Simulation summary

| Compound | Case | Theory | Remark | Result |
|---|---|---|---|---|
| a free-standing (110) film of 6 cation layers cut from monoclinic (P21/c) HfO2 | bare | r²SCAN+rVV10 | the same calculation in HSE06 missed its lab check; the k-mesh can miss a band edge | E_vac − E_VBM(bulk) averaged over both surfaces 6.17 eV |
| a free-standing (211) film of 4 cation layers cut from antipolar orthorhombic (Pbca) Hf0.5Zr0.5O2 | indexed on a 10.0 × 5.2 × 5.1 Å cell, Hf and Zr in alternate planes, bare | r²SCAN+rVV10 | the same calculation in HSE06 missed its lab check; the k-mesh can miss a band edge | IE from the bulk valence band edge (higher-E_vac face) 7.51 eV; ionisation energy from the bulk band edge (face with the lower vacuum level) 7.48 eV |